Calculated properties

compound	system	functional	remark	core-level C 1s binding energy (from the Fermi level, calibrated to one measured line) [eV]
clean Rh(111)	C atom (bonded to O and Co, and to Rh of the surface; one of 2 alike) of intact adsorbed dicobalt hexacarbonyl tert-butylacetylene, coverage 1.01 per nm²	PBEsol ΔSCF on r2SCAN+rVV10 geometries	its lab check passed, but had no case like this; at best metastable, as a reacted form is lower	285.66